DFT results

compound; symmetry; system; functional; remark; result
MgCd3Te4; P-43m; Ga substituting for Cd, 1 in 12; HSE06; doubtful; M_tot per cell 1 μB
cubic monocalcium silicate perovskite; -; Pd_Ca center, 25% Pd substitution; r²SCAN; -; "M_tot per cell 2 μB; max. atomic spin moment ms 1.333 μB"
K3WO3F3; R3; N substituting for O, 1 in 9; r2SCAN+D3(BJ); -; "M_tot per cell 1 μB; max. atomic spin moment ms 0.611 μB"
fergusonite lutetium orthoniobate; -; Re_Lu center, 1 in every 4 substituted; PBEsol; -; M_tot per cell 2 μB
hexagonal boron nitride; -; Zn dopant on a B site, sublattice concentration 1/24; r2SCAN+rVV10; -; "M_tot per cell 1 μB; max. atomic spin moment ms 0.158 μB"
tetragonal barium tungsten oxide; -; Re_W center, 1 in every 4 substituted; PBEsol; -; "M_tot per cell 1 μB; max. atomic spin moment ms 0.632 μB"
LiMnPO4; Cmcm; neutral P vacancy, 28-atom cell; PBEsol; not the ground state; "M_tot per cell 15 μB; max. atomic spin moment ms 3.154 μB"
strontium metasilicate; Pm3̄m; Cu_Si center, 1 in every 8 substituted; r2SCAN+D3(BJ); doubtful: the moment doesn't fit the electron count, so bands are partly filled on this k-mesh; "M_tot per cell 2.333 μB; max. atomic spin moment ms 1.077 μB"
Ba2WO3F4; Cc; Br substituting for O (site 3 of 3), 1 in 12; r²SCAN; -; "M_tot per cell 1 μB; max. atomic spin moment ms 0.327 μB"
In2S3; R-3c; Fe substituting for In, 1 in 16; r2SCAN+rVV10; -; "M_tot per cell 5 μB; max. atomic spin moment ms 3.865 μB"
BaPtSr; F4̄3m; Al_Pt center, 1 in every 8 substituted; PBEsol; doubtful: the moment doesn't fit the electron count, so bands are partly filled on this k-mesh; "M_tot per cell 1.745 μB; max. atomic spin moment ms 0.193 μB"
LaO₆RuSb; P312; Fe_Ru center, 1 in every 6 substituted; r²SCAN; -; "M_tot per cell 16 μB; max. atomic spin moment ms 4.074 μB"
Br₆In₂KSc; R3; Cd_In center (site 2 of 2), 1 in every 6 substituted; LAK; -; "M_tot per cell 1 μB; max. atomic spin moment ms 0.330 μB"
thortveitite-type scandium digermanate; -; Sn_Sc center, 1 in every 6 substituted; r²SCAN; -; "M_tot per cell 1 μB; max. atomic spin moment ms 0.235 μB"
CdHgMgS₃; P3m1; Al_Hg center (site 2 of 2), 1 in every 6 substituted; r2SCAN+D3(BJ); doubtful: the moment doesn't fit the electron count, so bands are partly filled on this k-mesh; "M_tot per cell 0.556 μB; max. atomic spin moment ms 0.059 μB"
CsLiO₄Se; F4̄3m; neutral V_Li center, supercell of 56 atoms; r²SCAN; -; "M_tot per cell 1 μB; max. atomic spin moment ms 0.075 μB"